DFT results

A substitutional Lu impurity at the Y site in tetragonal Y2ScGa2 (P4/mbm) (1 in 12) was studied in PBEsol, where its unit-cell parameter a equals 7.383 Å, its c lattice constant equals 4.204 Å, its average distance from the dopant site to its 6 nearest neighbors equals 3.017 Å and its ΔV/V (per-atom volumes) equals -0.481 %.

Within r2SCAN, tetragonal HfZr2Ag (P4/mmm) is found to have a unit-cell parameter a of 3.191 Å, a c lattice constant of 8.389 Å, a density of 9.111 g/cm3, a mean distance to the closest neighbouring atom of 3.058 Å and a mean separation ⟨d⟩ between silver and its 12 closest neighbors of 3.087 Å.

Within r2SCAN, monoclinic Mg4CdZn3O8 (Pm) is found to have a unit-cell parameter a of 5.715 Å, a b lattice parameter of 3.295 Å and a c lattice constant of 10.49 Å.

A substitutional Te impurity at the Se site (4-fold site) in trigonal Cr4TiSe8 (P-3m1) (1 in 16) was studied in r2SCAN, where its unit-cell parameter a equals 7.278 Å, its c lattice constant equals 6.013 Å, its average distance from the dopant site to its 4 nearest neighbors equals 2.754 Å and its ΔV/V (per-atom volumes) equals 1.902 %.

Within r2SCAN, orthorhombic Sc4SbTe3 (Cmmm) is found to have a unit-cell parameter a of 8.338 Å, a b lattice parameter of 11.78 Å and a c lattice constant of 4.162 Å.

monoclinic RbTiSe2 (C2/c) was studied in HSE06, where its unit-cell parameter a equals 7.804 Å, its b lattice parameter equals 12.46 Å, its c lattice constant equals 6.059 Å, its density equals 3.589 g/cm3, its mean distance to the closest neighbouring atom equals 2.756 Å and its lattice parameter β (conventional cell) equals 113.7 degrees.

Within r2SCAN+D3(BJ), a substitutional Te impurity at the Se site (site 2 of 7) in trigonal Hf2Zr2SSe7 (P3m1) (1 in 28) is found to have a unit-cell parameter a of 3.761 Å, a c lattice constant of 24.71 Å, an average distance from the dopant site to its 3 nearest neighbors of 2.899 Å and a ΔV/V (per-atom volumes) of 0.789 %.

A substitutional Hf impurity at the Zr site (next to 10 Ge) in monoclinic Zr4GaGe7 (C2) (1 in 16) was studied in r2SCAN, where its unit-cell parameter a equals 5.367 Å, its b lattice parameter equals 5.365 Å, its c lattice constant equals 15.33 Å, its average distance from the dopant site to its 10 nearest neighbors equals 2.896 Å and its ΔV/V (per-atom volumes) equals -0.139 %.

A substitutional Sb impurity at the Si site in trigonal La3CuAl3Si2 (P31m) (1 in 6) was studied in r2SCAN, where its unit-cell parameter a equals 7.317 Å, its c lattice constant equals 4.393 Å, its average distance from the dopant site to its 9 nearest neighbors equals 3.145 Å and its ΔV/V (per-atom volumes) equals 2.248 %.

A substitutional Se impurity at the Sb site (site 2 of 5) in monoclinic BeSb2 (C2/c) (1 in 32) was studied in r2SCAN, where its unit-cell parameter a equals 11.90 Å, its b lattice parameter equals 11.89 Å, its c lattice constant equals 9.325 Å, its average distance from the dopant site to its 2 nearest neighbors equals 2.310 Å and its ΔV/V (per-atom volumes) equals -0.638 %.

monoclinic RhNiSi4 (C2/m) was studied in r2SCAN, where its unit-cell parameter a equals 6.737 Å, its b lattice parameter equals 3.889 Å, its c lattice constant equals 6.789 Å, its density equals 5.423 g/cm3, its mean distance to the closest neighbouring atom equals 2.357 Å and its mean separation ⟨d⟩ between silicon and its 4 closest neighbors equals 2.389 Å.

Mg substituting for Ag in Co2AgCu2 (R-3m) (1 in 7) was studied in r2SCAN, where its unit-cell parameter a equals 2.596 Å, its c lattice constant equals 31.90 Å, its average distance from the dopant site to its 12 nearest neighbors equals 2.672 Å and its ΔV/V (per-atom volumes) equals -0.404 %.

Na substituting for Hf in HfZr3Bi4 (Pmmn) (1 in 4) was studied in PBEsol, where its unit-cell parameter a equals 5.636 Å, its b lattice parameter equals 11.27 Å, its c lattice constant equals 6.213 Å, its average distance from the dopant site to its 10 nearest neighbors equals 3.227 Å and its ΔV/V (per-atom volumes) equals 0.709 %.

Within r2SCAN, Ti substituting for Nb in Nb2Pt9Au (P4/mmm) (1 in 8) is found to have a unit-cell parameter a of 3.977 Å, a c lattice constant of 11.89 Å, an average distance from the dopant site to its 12 nearest neighbors of 2.782 Å and a ΔV/V (per-atom volumes) of -0.335 %.

A substitutional Al impurity at the Fe site (site 2 of 4) in monoclinic Y3TiFe8 (Cm) (1 in 24) was studied in r2SCAN (remark: doubtful), where its unit-cell parameter a equals 8.895 Å, its b lattice parameter equals 5.133 Å, its c lattice constant equals 8.907 Å, its average distance from the dopant site to its 6 nearest neighbors equals 2.665 Å and its ΔV/V (per-atom volumes) equals 1.004 %.

S substituting for As in Sr2CaNAs (Imma) (1 in 6) was studied in r2SCAN, where its unit-cell parameter a equals 7.210 Å, its b lattice parameter equals 9.385 Å, its c lattice constant equals 7.250 Å, its average distance from the dopant site to its 11 nearest neighbors equals 3.493 Å and its ΔV/V (per-atom volumes) equals -0.243 %.

P substituting for As in YPdAs (P4/nmm) (1 in 8) was studied in r2SCAN, where its unit-cell parameter a equals 4.112 Å, its c lattice constant equals 6.939 Å, its average distance from the dopant site to its 9 nearest neighbors equals 2.818 Å and its ΔV/V (per-atom volumes) equals -0.764 %.

A substitutional Sc impurity at the Zr site in trigonal ZrPt2Se4Te2 (P3m1) (1 in 4) was studied in r2SCAN+D3(BJ), where its unit-cell parameter a equals 3.828 Å, its c lattice constant equals 16.77 Å, its average distance from the dopant site to its 6 nearest neighbors equals 2.782 Å and its ΔV/V (per-atom volumes) equals -0.748 %.

Within r2SCAN+D3(BJ), monoclinic In3Ga5Se6S2 (Pm) is found to have a unit-cell parameter a of 6.626 Å, a b lattice parameter of 3.814 Å and a c lattice constant of 16.26 Å.

Within r2SCAN, monoclinic YSc2Hf3N6 (C2/m) is found to have a unit-cell parameter a of 5.593 Å, a b lattice parameter of 9.687 Å and a c lattice constant of 5.620 Å.

monoclinic Sc6PAs5 (C2/m) was studied in r2SCAN, where its unit-cell parameter a equals 6.674 Å, its b lattice parameter equals 11.56 Å, its c lattice constant equals 6.672 Å, its density equals 4.621 g/cm3, its mean distance to the closest neighbouring atom equals 2.704 Å and its lattice parameter β (conventional cell) equals 109.5 degrees.

orthorhombic Al6PSb5 (Pmm2) was studied in r2SCAN, where its unit-cell parameter a equals 4.287 Å, its b lattice parameter equals 12.89 Å, its c lattice constant equals 6.042 Å, its density equals 3.986 g/cm3, its mean distance to the closest neighbouring atom equals 2.575 Å and its mean separation ⟨d⟩ between aluminum and its 4 closest neighbors equals 2.627 Å.

A substitutional Al impurity at the Hg site in rhombohedral Cd3HgS3Se (R3m) (1 in 4) was studied in r2SCAN, where its unit-cell parameter a equals 4.209 Å, its c lattice constant equals 41.11 Å, its average distance from the dopant site to its 4 nearest neighbors equals 2.335 Å and its ΔV/V (per-atom volumes) equals -0.685 %.

orthorhombic KLiAg2I4 (I222) was studied in r2SCAN, where its unit-cell parameter a equals 7.668 Å, its b lattice parameter equals 8.321 Å, its c lattice constant equals 8.972 Å, its density equals 4.464 g/cm3, its mean distance to the closest neighbouring atom equals 2.825 Å and its mean separation ⟨d⟩ between lithium and its 4 closest neighbors equals 2.766 Å.